With r²SCAN on r²SCAN+rVV10 geometries, we obtain for an m-HfO2 (-111) slab in vacuum (P21/c, 6 cation layers) (2 H2O per face per 44 Å² cell, 2 Y_Hf and 1 O vacancy, surface-layer dopants) (remark: not checked against measurements; includes a lasting rearrangement of the host; sensitive to the arrangement of H) a change in vacuum-level offset upon doping (face nearer the dopants minus far face) of -0.43 eV. Calculations on a slab model of the orthorhombic Pca21 ZrO2 (111) surface (free-standing, 6 cation layers) (polar along c, 1×2 in-plane supercell, 2 ion pairs adsorbed (OH⁻ on the positive side, H⁺ on the negative side), 2 substitutional yttrium on zirconium sites and 1 oxygen vacancy per 92 Å² supercell, dopants in the cation plane nearest the positive polar surface) with LDA on r²SCAN+rVV10 geometries (remark: not checked against measurements; sensitive to the arrangement of H) yield a change in E_vac(positive polar face) − E_vac(negative polar face) due to doping of 0.01 eV.